When Si substituting for one Rh atom in the first layer of the Rh(100) surface is calculated with r2SCAN+rVV10 on rescaled rev-vdW-DF2 geometries (remark: the same calculation in rev-vdW-DF2 missed its lab check on pure metals), the substitution energy of Si for Rh relative to bulk Si and bulk Rh is -1.91 eV and the impurity segregation energy, E(this site) − E(same site type 3.7 Å deep) is -0.72 eV.